First-principles data

formula & symmetry & case & theory & remark & result \\
\hline
Nb4PdAg & Cmmm & constrained to the Zr4PdAg lattice & r²SCAN & - & mean NN distance 3.011 Å; mean distance d_avg of the 12 nearest atoms from the Nb site 3.094 Å \\
BaPdSnSi2 & I4mm & sheared by +3% between the [001] and [110] axes & r²SCAN & - & mean NN distance 2.723 Å; shortest Sn–neighbor distance in the first coordination shell 2.764 Å; distance from tin to the furthest atom in its first coordination sphere 2.814 Å \\
TiSnTe4 & P3m1 & constrained to the ZrSnTe4 lattice & r²SCAN+D3(BJ) & - & mean NN distance 2.880 Å; mean distance d_avg of the 6 nearest atoms from the Ti site 2.828 Å \\
Ga4Al4NAs7 & R3m & constrained to the In4Al4NAs7 lattice & r²SCAN & - & mean NN distance 2.430 Å; mean distance d_avg of the 4 nearest atoms from the Ga site 2.506 Å \\
NaF & I4/mmm & - & r²SCAN+rVV10 & doubtful: two programs disagree under rVV10 & mean NN distance 2.236 Å; cell parameter along the c axis 12.66 Å; average distance from the Na site to the atoms in its nearest-neighbour shell 2.236 Å \\
MgTi2Pd3 & P4/mmm & constrained to the MgSc2Pd3 lattice & PBEsol & - & mean NN distance 2.743 Å; mean distance d_avg of the 14 nearest atoms from the Ti site 2.943 Å \\
Hf3CO2 & Immm & (001) in-plane biaxial strain of +2%, no out-of-plane cell relaxation & r²SCAN & - & mean NN distance 2.259 Å; shortest O–neighbor distance in the first coordination shell 2.316 Å; distance from oxygen to the furthest atom in its first coordination sphere 2.427 Å \\
Si3C & Pmn21 & (100) in-plane biaxial strain of -1.5%, no out-of-plane cell relaxation & PBEsol & - & mean NN distance 1.902 Å; shortest Si–neighbor distance in the first coordination shell 1.881 Å; distance from silicon to the furthest atom in its first coordination sphere 1.942 Å \\
SrSn2S3 & P-3m1 & constrained to the CaSn2S3 lattice & r²SCAN & - & mean NN distance 2.893 Å; mean distance d_avg of the 6 nearest atoms from the Sr site 2.934 Å \\
Sr2Bi3 & Immm & on the lattice of Ba2Bi3 & PBEsol & - & mean NN distance 3.393 Å; mean distance d_avg of the 8 nearest atoms from the Sr site 3.646 Å \\
wurtzite AlSb & - & (0001) in-plane biaxial strain of +1.5%, no out-of-plane cell relaxation & r²SCAN & - & mean NN distance 2.701 Å; shortest Sb–neighbor distance in the first coordination shell 2.701 Å; distance from antimony to the furthest atom in its first coordination sphere 2.706 Å \\
BeAg2SnSe4 & I-42m & on the lattice of BeAg2SnS4 & r²SCAN & - & mean NN distance 2.281 Å; average distance from the Se site to the atoms in its nearest-neighbour shell 2.145 Å \\
BaMgAg2Si & I-4m2 & constrained to the BaMgAg2Al lattice & r²SCAN & - & mean NN distance 2.885 Å; mean distance d_avg of the 4 nearest atoms from the Si site 2.716 Å \\
Pd2InSn & P4/mmm & on the lattice of Pd2InAl & r²SCAN & - & mean NN distance 2.742 Å; mean distance d_avg of the 8 nearest atoms from the Sn site 2.752 Å \\
Cr2O & P-3m1 & constrained to the V2O lattice & r²SCAN & - & mean NN distance 2.094 Å; mean distance d_avg of the 3 nearest atoms from the Cr site 2.094 Å \\
MnCu & P4/mmm & constrained to the MnPd lattice & PBEsol & - & mean NN distance 2.671 Å; mean distance d_avg of the 12 nearest atoms from the Cu site 2.704 Å \\
RbAcTe2 & P63/mmc & on the lattice of CsAcTe2 & r²SCAN & - & mean NN distance 3.504 Å; mean distance d_avg of the 6 nearest atoms from the Rb site 3.859 Å \\
HGaO2 & R-3m & constrained to the HAlO2 lattice & r²SCAN & - & mean NN distance 1.376 Å; mean distance d_avg of the 6 nearest atoms from the Ga site 1.943 Å \\
KGeAs & P63mc & on the lattice of KGeP & r²SCAN & - & mean NN distance 2.738 Å; mean distance d_avg of the 3 nearest atoms from the As site 2.483 Å \\
ordered In0.2Ga0.8P0.8Sb0.2 & R3m & constrained to the InGa4As4Sb lattice & r²SCAN & - & mean NN distance 2.489 Å; mean distance d_avg of the 4 nearest atoms from the P site 2.492 Å \\
BaYSe2F & P4/mmm & (001) in-plane biaxial strain of -3%, no out-of-plane cell relaxation & r²SCAN & - & mean NN distance 2.650 Å; shortest Y–neighbor distance in the first coordination shell 2.178 Å; distance from yttrium to the furthest atom in its first coordination sphere 2.178 Å \\
CsK2InCl6 & R3 & (0001) in-plane biaxial strain of +2%, no out-of-plane cell relaxation & r²SCAN & - & mean NN distance 2.760 Å; shortest K–neighbor distance in the first coordination shell 3.115 Å; distance from potassium to the furthest atom in its first coordination sphere 3.355 Å \\
CdSe & P3121 & - & PBEsol & doubtful: the cell may not be fully relaxed & mean NN distance 2.657 Å; length of lattice vector a 4.212 Å \\
ZrGa2Si & P4/mmm & constrained to the ZrGa2Al lattice & PBEsol & - & mean NN distance 2.860 Å; mean distance d_avg of the 12 nearest atoms from the Si site 2.870 Å \\
InYTe2 & R3m & constrained to the InBiTe2 lattice & r²SCAN & - & mean NN distance 3.201 Å; mean distance d_avg of the 6 nearest atoms from the Y site 3.116 Å \\
MgScSi2 & P4/mmm & constrained to the MgScGe2 lattice & r²SCAN & - & mean NN distance 2.917 Å; mean distance d_avg of the 12 nearest atoms from the Si site 2.973 Å \\
PrSeF & P4/nmm & constrained to the PrSF lattice & PBEsol & - & mean NN distance 2.609 Å; mean distance d_avg of the 13 nearest atoms from the Se site 3.122 Å \\
Al6As5Sb & P3m1 & on the lattice of Ga6As5Sb & r²SCAN & - & mean NN distance 2.474 Å; mean distance d_avg of the 4 nearest atoms from the Al site 2.490 Å \\
CsCl-type CoGa & - & +2% strain along [001], no Poisson relaxation & r²SCAN & - & mean NN distance 2.480 Å; shortest Ga–neighbor distance in the first coordination shell 2.480 Å; distance from gallium to the furthest atom in its first coordination sphere 2.480 Å \\
Sn7SSe5Te & R3m & constrained to the Ge7SSe5Te lattice & PBEsol & - & mean NN distance 2.791 Å; average distance from the Sn site to the atoms in its nearest-neighbour shell 2.799 Å \\
Au2RuBr6 & R-3 & constrained to the Ag2RuBr6 lattice & r²SCAN+rVV10 & - & mean NN distance 2.557 Å; mean distance d_avg of the 6 nearest atoms from the Au site 2.792 Å \\
Ba2LaSbO6 & Fm-3m & constrained to the Ba2HoSbO6 lattice & PBEsol & - & mean NN distance 2.183 Å; mean distance d_avg of the 6 nearest atoms from the La site 2.248 Å \\